First-principles data

Crystal	Case	Functional	Remark	Gibbs energy ΔG of the post-reactive complex relative to the reactants at infinite separation (25 °C) [kJ/mol]
aqueous cleavage of the Si-H bond of Si-H on the dimer of a nine-atom cage cut from Si(100) and capped with H (a cluster model of silicon) by HF with H3O⁺	1 M pre-complexed etchant, +3 explicit H2O, direct reaction, no adduct formed	r2SCAN-D4/SMD//B3LYP-D4	this method missed its lab check; a structure keeps a stray imaginary mode	-23.7
aqueous cleavage of the Si-As bond of SiH2(OH)-AsH2 (a cluster model of arsenic-doped silicon) by F⁻ with NH4⁺	with 3 extra water molecules treated explicitly, 1 mol L⁻¹ preassembled etchant, via an associative pathway	PBE0-D3(BJ)/SMD//B3LYP-D4	this method missed its lab check	-30.0
HF-induced In–O bond scission in In(OH)2(H2O)-OSi(OH)3 (a cluster representing indium silicate) in water	1 M etchant, 3 more waters treated explicitly, bond from the metal to the incoming group forms first	PBE0-D3(BJ)/SMD//B3LYP-D4	this method missed its lab check; includes the metal's uptake of water; the metal may hold too few waters; forms with a further bridge, which can be much lower, were left out	-38.4
aqueous cleavage of the Sn-O bond of Sn(OH)3-OZn(OH)(H2O)2 (a cluster model of an oxide of In, Ga, Zn or Sn, such as IGZO or ITO) by H2O2 (keeping its O-O bond)	1 M etchant, 3 more waters treated explicitly, bond from the metal to the incoming group forms first	r2SCAN-D4/SMD//B3LYP-D4	this method missed its lab check; includes the metal's uptake of water; the metal may hold too few waters; forms with a further bridge, which can be much lower, were left out	-89.3
aqueous-phase oxidation of Al(OH)2(H2O)-AsH2 (a model cluster for AlAs) with H2O2 at the Al-As bond	3 extra explicit H2O, [etchant] = 1 M, multistep oxidation pathway	PBE0-D3(BJ)/SMD//B3LYP-D4	this method missed its lab check; includes the metal's uptake of water; the metal may hold too few waters	-385.8
Si-Si bond cleavage in Si(SiH3)(OH)2-SiH3 (a cluster model of silicon) by OH⁻ in aqueous solution	no added explicit waters, c(etchant) = 1 mol dm⁻³, via an associative pathway	r2SCAN-D4/SMD//B3LYP-D4	this method missed its lab check; with so few waters the separated reactants lie too high, so the etchant seems too reactive	-156.1
H3PO4-induced Zr–O bond scission in ZrF3-OSi(OH)3 (a cluster representing zirconium silicate) in water	1 M etchant, 3 more waters treated explicitly, bond from the metal to the incoming group forms first	PBE0-D3(BJ)/SMD//B3LYP-D4	this method missed its lab check; includes the metal's uptake of water; the metal may hold too few waters; forms with a further bridge, which can be much lower, were left out	-74.8
H3PO4-mediated Ga–Sb bond scission in the GaSb model cluster GaCl2(H2O)-SbH2 in water	1 M etchant, 3 more waters treated explicitly, bond from the metal to the incoming group forms first	ωB97M-V/SMD//B3LYP-D4	this method missed its lab check; includes the metal's uptake of water; the metal may hold too few waters	5.0
wet-etch step in which aqueous HF2⁻ breaks the Y-O bond of the Y2O3 cluster model YCl2(H2O)-OY(OH)2(H2O)	1 M etchant, 3 more waters treated explicitly, bond from the metal to the incoming group forms first	ωB97M-V/SMD//B3LYP-D4	this method missed its lab check; includes the metal's uptake of water; the metal may hold too few waters; forms with a further bridge, which can be much lower, were left out	-144.3
H3PO4-mediated Zr–O bond scission in the ZrO2 model cluster Zr(OH)2F-OZr(OH)3 in water	1 M etchant, 3 more waters treated explicitly, bond from the metal to the incoming group forms first	ωB97M-V/C-PCM//B3LYP-D4	this method missed its lab check; includes the metal's uptake of water; the metal may hold too few waters; forms with a further bridge, which can be much lower, were left out	-148.7
breaking of the silicon–germanium bond of SiH3-GeH3, a cluster mimicking SiGe, by the F⁻ anion with the NH4⁺ cation in water	with 3 extra water molecules treated explicitly, 1 mol L⁻¹ preassembled etchant, via an associative pathway	ωB97M-V/C-PCM//B3LYP-D4	this method missed its lab check	-23.6
Si–O bond-breaking reaction of Si(OH)3-OAl(OH)2(H2O) (a molecular model of aluminum silicate) with HF and H3O⁺ acting together in water	with 3 extra water molecules treated explicitly, 1 mol L⁻¹ preassembled etchant, via an associative pathway	ωB97M-V/SMD//B3LYP-D4	this method missed its lab check; includes the metal's uptake of water; the metal may hold too few waters; forms with a further bridge, which can be much lower, were left out	-50.6
the aqueous cleavage of the P-O bond of PO(OH)2-OSi(OH)3 (a cluster model of phosphosilicate glass) by water	3 further explicit waters, in pure water, associative path	LC-ωPBE-D3(BJ)/SMD//B3LYP-D4	this method missed its lab check	-12.6
oxidation of the Si-Si bond in the silicon cluster model Si(SiH3)3-SiH3 by aqueous H2O2/HF	3 extra explicit H2O, preassociated etchant at 1 mol/L, multistep oxidation	ωB97M-V/C-PCM//B3LYP-D4	this method missed its lab check	-439.7
the aqueous cleavage of the Si-P bond of Si(OH)3-PH2 (a cluster model of phosphorus-doped silicon) by HF2⁻	3 further explicit waters, etchant at 1 mol/L, associative path	r2SCAN-D4/SMD//B3LYP-D4	this method missed its lab check	-86.6
the aqueous cleavage of the In-N bond of In(OH)2(H2O)-NH2 (a cluster model of InN) by OH⁻	3 further explicit waters, etchant at 1 mol/L, hydrolysis	PBE0-D3(BJ)/SMD//B3LYP-D4	this method missed its lab check; includes the metal's uptake of water; the metal may hold too few waters	7.9